Simulation summary

Formula  Symmetry  System  Method  Remark  Result
beta-Ga2O3  -  complex formed by Be at the Ga position and Cl at the O position, charge state +1, S = 1/2, at the Ga site coordinated by 4 O (mean bond length 1.84 Å) and the O site coordinated by 3 Ga (mean bond length 1.91 Å), approximately C1 symmetry  PBEsol on HSE06 geometries  -  sum of Be atomic spin populations 0.00 electrons; sum of Cl atomic spin populations 0.04 electrons; sum of Ga atomic spin populations -0.02 electrons; sum of O atomic spin populations 0.98 electrons
C  Fd-3m  Be–vacancy pair, charge state -2, S = 1, approximately C_3v symmetry  r²SCAN on HSE06 geometries  -  sum of Be atomic spin populations -0.02 electrons; sum of C atomic spin populations 2.02 electrons
4H-SiC  P63mc  Be on C's site, 4H polytype, charge +1, spin 3/2, on the quasi-cubic site of C, about C3v symmetry  HSE06  this charge is never the stable one  sum of Be atomic spin populations 0.98 electrons; sum of C atomic spin populations 0.93 electrons; sum of Si atomic spin populations 1.09 electrons